Simulation summary

Q: What does r2SCAN+rVV10 give for a surface O atom (bonded to Si; accepting an H bond from N, accepting 2 H bonds from O; level with the adsorbate-free surface's top heavy atom) beside reacted N,N'-diisopropyl-N'',N''-dimethylguanidine (turned into C9H22N3 (with H from the slab, with no bond to the surface)) on α-cristobalite SiO2(101) slab with single (Q3) silanols at a coverage of 4.9 nm⁻² (θ = 0.61 nm⁻²) (remark: other products may be lower)?
A: The r(O-Si) is 1.58 Å, the shortest HB length rHB (H to acceptor, accepted from O–H) is 1.95 Å and the H-to-acceptor distance in the hydrogen bond received from nitrogen is 1.63 Å.